Ge(110) with a monolayer of H (one on each outermost Ge atom), etch step (*Ge)(*GeH)2Ge• + CH2F2(g) → (*Ge)(*GeH)2GeF + CH2F(g) (the dangling bond taking F from CH2F2), 1.36 nm² cell / r2SCAN+rVV10 (remark: this method missed its lab check on barriers; semilocal DFT tends to lower or remove radicals' barriers) / activation energy E$_{a}$ with respect to the adsorbed reactant state: 1.18 eV / ΔE$_{TS}$ vs. isolated reactants: 1.00 eV / reverse barrier from the adsorbed products: 0.86 eV / overall reaction barrier, taken as the greatest climb from any state to a later one on the energy profile including desorption: 1.18 eV
non-crystalline SiO$_{2}$ with free OH at an areal density of 1.4 nm⁻², etch step (*O)2SiF2 + HF(g) → (*O)SiF3 + *OH (HF breaking the Si-O back bond, with a neighbouring group of the surface as the proton's relay; once the site has reacted with 1 HF), at the Si that starts bonded to F at 1.58, F at 1.58, O at 1.59 and O at 1.60 Å, whose 1.60 Å bond breaks, 1.45 nm² cell / RPBE//r2SCAN+rVV10 (remark: r2SCAN+rVV10 missed its lab check on barriers; in some methods the barrier is that of a needless saddle; one patch of a glass that a learned potential made; one site of one small amorphous model; other bonds change too; the surface is metastable, as it has a lower form) / activation energy E$_{a}$ with respect to the adsorbed reactant state: 1.30 eV / overall forward barrier (maximum energy rise between any two states in reaction order): 1.31 eV
Si(100)-(2×1):H with one H per dimer atom, etch step (*Si)SiI3 → *SiI + SiI2(g) (SiI2 leaving; once the site has reacted with 2 HI), 1.18 nm² cell / RPBE//r2SCAN+rVV10 (remark: r2SCAN+rVV10 missed its lab check on barriers) / energy barrier: 1.13 eV / overall reaction barrier, taken as the greatest climb from any state to a later one on the energy profile including desorption: 1.13 eV
Si0.5Ge0.5(100)-(2×1), with one H on each dimer atom, etch step (*Si)GeF3 + HF(g) → *SiH + GeF4(g) (HF breaking the last Ge-Si back bond; once the site has reacted with 2 HF), at the Ge that starts bonded to F at 1.73, F at 1.75, F at 1.75 and Si at 2.39 Å, whose 2.39 Å bond breaks, 1.22 nm² cell / r2SCAN+rVV10 (remark: this method missed its lab check on barriers; one random arrangement of the alloy) / activation energy E$_{a}$ with respect to the adsorbed reactant state: 2.09 eV / ΔE$_{TS}$ vs. isolated reactants: 1.63 eV
β-Si$_{3}$N$_{4}$(0001) with surface group densities of 6.0 nm⁻² for NH$_{2}$ and 6.0 nm⁻² for NH, etch step (*N)2(*NH)SiH + HF(g) + H2O(g) → (*N)2(*NH)SiF + H2(g) + H2O(g) (HF replacing H, with H2O as the proton's relay), 1.50 nm² cell / HSE06-D3(BJ)//r2SCAN+rVV10 (remark: r2SCAN+rVV10 missed its lab check on barriers; a higher saddle may lie on the way) / activation energy E$_{a}$ with respect to the adsorbed reactant state: 2.18 eV